DFT results

Calculations on Cu₄La₃S₄Te₄Y (space group No. 1) with HSE06 yield a formation enthalpy of -1.49 eV atom⁻¹. Calculations on MoGaO4 (space group I41/a) with PBEsol yield a formation enthalpy of -1.88 eV atom⁻¹.